First-principles data

Crystal, System, Functional, Remark, Relative energy (polar Pca2_1 phase = 0) [meV per formula unit]
"monoclinic (P21/c) HfO2 with Al on 12.5% of the cation sites and compensating vacancies on 3.12% of the O sites, with the dopants filling adjacent cation planes in turn, normal to the polar phase's a axis", "stress-free, Hf28Al4O62 cell", r2SCAN meta-GGA, not checked against measurements, -69.5
antipolar Pbca-ZrO2 with 6.25% of the host cations replaced by yttrium and 6.25% by niobium, "stress-free, one quasi-random Zr28Y2Nb2O64 cell", DFT (PBEsol), not checked against measurements, -10.2
monoclinic P21/c HfO2 with 3.12% cation-site Be doping and 1.56% of O sites vacant for charge compensation, "stress-free, one quasi-random Hf31BeO63 cell", r2SCAN meta-GGA, not checked against measurements, -65.1
m-phase ZrO2 (P21/c) containing lutetium at 6.25% and niobium at 6.25% of all cations, "stress-free, one quasi-random Zr28Lu2Nb2O64 cell", HSE06 on r2SCAN+rVV10 geometries, not checked against measurements, -56.8
"orthorhombic antipolar ZrO2 (space group No. 61, Pbca) containing gallium on 12.5% of its cation sites and charge-balancing oxygen vacancies on 3.12% of its O sites", "stress-free, one quasi-random Zr28Ga4O62 cell", DFT (PBEsol), not checked against measurements; the polar phase is strongly distorted, 26.0
"t-ZrO2 (space group P42/nmc) with 6.25% Ce placed in adjacent cation planes in turn, the planes perpendicular to b of the polar phase", "stress-free, Zr30Ce2O64 cell", DFT-LDA, the same calculation in r2SCAN+rVV10 missed its lab check, -2.2
"antipolar orthorhombic (Pbca) Hf0.5Zr0.5O2 with Gd on 12.5% of the cation sites, Si on 6.25% of the cation sites and compensating vacancies on 3.12% of the O sites", "stress-free, one quasi-random Hf13Zr13Gd4Si2O62 cell", DFT-LDA, not checked against measurements; a more distorted form of the stress-free polar phase is lower, 4.8
t-ZrO2 (space group P42/nmc) co-doped with 6.25% Y and 3.12% Ce on cation sites plus 1.56% compensating V_O per O site, "stress-free, one quasi-random Zr29Y2CeO63 cell", r2SCAN meta-GGA, the same calculation in r2SCAN+rVV10 missed its lab check, 1.9
tin-doped tetragonal ZrO2 (P42/nmc) with 6.25% of cation sites taken by Sn and 1.56% of O sites empty without charge compensation, "stress-free, one quasi-random Zr30Sn2O63 cell", r2SCAN meta-GGA, the same calculation in r2SCAN+rVV10 missed its lab check, 16.4
monoclinic P21/c Hf0.5Zr0.5O2 with 3.12% cation-site Cd doping and 1.56% of O sites vacant for charge compensation, "stress-free, one quasi-random Zr16Hf15CdO63 cell", r2SCAN+rVV10, not checked against measurements, -36.0
"Hf0.5Zr0.5O2, tetragonal, S.G. P42/nmc, cation sites 3.12% Gd and 3.12% Ta", "stress-free, one quasi-random Hf15Zr15GdTaO64 cell", r2SCAN+rVV10, this method missed its lab check, 47.8
Ce-doped Pbcn HfO2 (9.38 cat.% Ce), "stress-free, one quasi-random Hf29Ce3O64 cell", r2SCAN+rVV10, not checked against measurements, 60.8